Simulation summary

compound; space group; functional; transverse speed of sound in a polycrystal [km/s]; elastic Debye temperature [K]
Pd4Co3NiGe4; I-42m; SevenNet-l3i5 (machine-learned potential); 1.877; 262.6
Cs4Se2TeS3; P1, No. 1; MACE-MPA-0 (machine-learned potential); 1.144; 111.2
Ga2Al2NPAs2; C2, No. 5; PET-MAD-S 1.6 (machine-learned potential); 3.564; 444.7
MgZn2S2Se; Imm2; PBEsol; 2.537; 305.5